According to DFT-HSE06, MnInTiTe3 (space group P21/m) has a calculated direct band gap of 0.85 eV and a calculated E$_g$ (with SOC) of 0.73 eV.